Within r²SCAN, Pd$_5$CoFe$_2$ (Pbam) is found to have a Bader volume averaged over Fe sites of 10.7 Å^3, a Bader volume averaged over Co sites of 11.3 Å^3 and a Bader volume averaged over Pd sites of 15.7 Å^3. V15MoFe4 (P4/mmm) was studied in r²SCAN, where its Bader volume averaged over V sites equals 11.8 Å^3, its Bader volume averaged over Mo sites equals 18.5 Å^3 and its Bader volume averaged over Fe sites equals 15.5 Å^3. Within r²SCAN, WO(P2O7) (P21/c) is found to have a Bader volume averaged over W sites of 9.0 Å^3, a Bader volume averaged over P sites of 2.9 Å^3 and a Bader volume averaged over O sites of 16.3 Å^3. Co$_8$LaP$_5$ (Pmmn) was studied in r²SCAN, where its Bader volume averaged over La sites equals 19.4 Å^3, its Bader volume averaged over Co sites equals 10.3 Å^3 and its Bader volume averaged over P sites equals 14.0 Å^3.